Computed values

Q: What does r2SCAN give for CoMg [Fd-3m]?
A: The calculated electronic band gap with the voids filled by N atoms is 0.00 eV.